Computed values

DD-r2SCANH gives PtCs$_2$F$_2$Br$_2$ in #25 a calculated E$_g$ of 5.55 eV.
DD-RSH-CAM+SOC gives BiSrS$_2$Cl in #12 (at the lattice parameters of CaBiS$_2$Cl) a calculated E$_g$ of 2.75 eV.